Calculated properties

Aurivillius-phase SBT (space group Cmc21, orthorhombic), Pt substituting for Ta (Pt_Ta) by HSE06 (remark: spin-orbit coupling matters here, and is left out; less sure for a partly filled d or f shell; a lower state may be missing; the host's gap is unsure) → transition level above valence band (-1/-3) 3.30 eV, transition level below conduction band (-1/-3) 0.46 eV
Hf-site Zn near the a-HfO2/a-In3GaZn2O8 interface, z = 0.9 Å into a-HfO2 (z = 0 at interface 2), bonding neighbors: 8 O by HSE06 (remark: one site in one model) → net spin moment (charge state +1) 1 μB, length of the Zn atom's shortest bond, to O (charge state +1) 1.994 Å, intrinsic atomic orbital (IAO) charge of the Zn atom (charge state +1) 1.51 e, largest Hirshfeld spin of one atom, on O (charge state +1) 0.57 μB
amorphous ternary oxide containing indium and gallium in a mole ratio of 1 to 2, O atom (neighbours Ga at 1.88 Å (which has 4 O), Ga at 2.01 Å (5 O), In at 2.16 Å (5 O), In at 2.45 Å (5 O); 1.63 Å from the defect) at an O vacancy (charge +2; the missing O was bonded to 2 In and 1 Ga; nearest metals In at 2.1 Å, Ga at 2.2 Å, In at 2.5 Å, In at 2.9 Å and In at 3.1 Å) by r2SCAN (remark: such values missed their lab check; a learned potential made the glass; includes a lasting rearrangement of the glass) → quadrupole coupling C_Q of ¹⁷O 2.83 MHz, field-gradient asymmetry η 0.21
4H-silicon carbide (space group P63mc, hexagonal), pair made of Si on the C site and Ti substituting for Si (Si_C–Ti_Si), 4H polytype, charge +1, spin 1/2, on the quasi-cubic site of C and the quasi-cubic site of Si, about C3v symmetry, nucleus: Si with 3 Si at 2.19 to 2.20 Å and 1 Ti at 2.49 Å, part of the defect and with the most spin by r²SCAN on HSE06 geometries → net spin on the atom (in its Voronoi cell) 0.346 electrons
C_O + H near the interface of amorphous Al2O3 on amorphous InGaZnO4, at a depth of 1.2 Å in amorphous InGaZnO4 from interface 1 by TASK (remark: one site in one model; a metastable level in HSE06; includes a wider rearrangement of the stack; the same calculation in HSE06 missed its lab check) → transition level above valence band of amorphous InGaZnO4 (+4/+3) 1.14 eV
diamond (Fd-3m structure) in which tin substitutes for 3.12% of the carbon atoms (5.5×10²¹ impurities per cubic centimeter), neutral dopants on a regular lattice, r2SCAN cell of the dopant-free crystal, SOC off by LAK on r²SCAN geometries (remark: not checked against measurements) → shift of the valence band edge on doping (aligned at the host's cores) 0.863 eV, spectral weight kept by the valence band edge 60 %, share of the valence band edge on Sn 18 %, shift of the conduction band edge on doping (aligned at the host's cores) -0.002 eV, spectral weight kept by the conduction band edge 81 %, share of the conduction band edge on Sn 7.1 %
Si2CN4 (silicon carbodiimide nitride) (space group Aea2, orthorhombic), Co substituting for C (Co_C) by HSE06 (remark: less sure for a partly filled d or f shell; the host's gap may be too narrow; this method missed its lab check) → transition level above valence band (+1/0) 0.88 eV, transition level below conduction band (+1/0) 4.90 eV, transition level above valence band (0/-1) 2.83 eV, transition level below conduction band (0/-1) 2.96 eV, transition level above valence band (-1/-2) 3.09 eV, transition level below conduction band (-1/-2) 2.69 eV
Si at the Al Σ11 (332) symmetric tilt GB with [1-10] tilt axis (fcc), solute swapped for an Al atom 3.0 Å from the plane of the boundary, one per 1.12 nm² of boundary area by r2SCAN (remark: this method missed its lab check) → segregation energy from a substitutional site in bulk Al (negative if bound) -0.06 eV
the product complex of the gas-phase ligand exchange NbHCl4 + AlH3 → NbH2Cl3 + AlH2Cl, singlet by ωB97X-D3(BJ) → Al-Cl distance (bond that the reaction forms) 2.10 Å, Al-Cl Mayer bond order (bond that the reaction forms) 1.18
2H-WSe2 (space group P63/mmc), N on Se's site next to Nb on W's site, 2H polytype, at the measured lattice, charge -1, Cs symmetry, local vibrational mode: the 2nd highest of 3 by r2SCAN → share of the mode's kinetic energy (on the defect's N) 0.96, angle of the motion from the c axis (for the defect's N) 79 degrees
ligand-exchange pathway from ZrH2F2 + AlH3 to ZrH3F + AlH2F in the gas phase by ωB97X-D3(BJ) → Zr-F distance (reacting bond in the first reactant) 1.89 Å, Zr-F Mayer bond order (reacting bond in the first reactant) 0.96, Hirshfeld charge on the Zr in the first reactant 0.87 e, Al-H distance (reacting bond in the second reactant) 1.59 Å, Al-H Mayer bond order (reacting bond in the second reactant) 0.95, Hirshfeld charge on the Al in the second reactant 0.49 e
distorted cubic TaN(100) without adsorbates, surface N atom (bonded to 5 Ta, and to Si of the adsorbate; 0.7 Å below the adsorbate-free surface's top heavy atom) beside intact adsorbed SiF4, adsorbed at an areal density of 0.65/nm² by PBEsol ΔSCF on r²SCAN+rVV10 geometries (remark: its lab check passed, but had no case like this; the thin slab distorts; the surface is metastable, as it has a lower form; partly dissociated, with a bond stretched by over 18%; the slab is probably too thin, so it may be 0.4 eV off) → core-level N 1s binding energy (from the Fermi level, calibrated to one measured line) 397.61 eV, core-level N 1s binding-energy shift (relative to the substrate's own line) -1.03 eV
gas-phase reaction WOF4(PH3) → WOF4 + PH3 by a collision-limit estimate on CCSD(T)//PBE0-D3(BJ) (remark: not checked against measurements; at the collision or kT/h limit) → log10 of an upper bound on the high-pressure rate constant in s⁻¹ (400 °C) 13.1
CO adsorbed on Co/Si-terminated CoSi(100) precovered with 3.4 CO per nm², 1.17 nm² cell by RPBE//rev-vdW-DF2 (remark: the same calculation in rev-vdW-DF2 missed its lab check on clean surfaces) → adsorption energy (negative if bound) -1.71 eV, change in adsorption energy from the clean surface (positive if weaker) 0.00 eV
amorphous ternary oxide containing gallium and zinc in a mole ratio of 2 to 1, O atom (bonded to 3 Ga and 1 Zn; to 2 Ga and 2 Zn without the defect; 2.22 Å from the defect) at an O vacancy (charge +2; the missing O was bonded to 2 Ga and 2 Zn; nearest metals Ga at 2.1 Å, Ga at 2.3 Å, Zn at 2.4 Å, Zn at 2.7 Å and Ga at 3.6 Å) by HSE06 on r²SCAN geometries (remark: such values missed their lab check; a learned potential made the glass) → quadrupole coupling C_Q of ¹⁷O 3.17 MHz
tetragonal STO (space group I4/mcm, tetragonal), Os substituting for Ti (Os_Ti), charge 0, spin 1, about C1 symmetry, nucleus: Ti with 6 O at 1.89 to 2.02 Å, 3.94 Å from the atom with the most spin by PBEsol on HSE06 geometries (remark: not checked against measurements; some of the distortion may be the host's own) → quadrupole coupling eQVzz/h of ⁴⁷Ti 9.99 MHz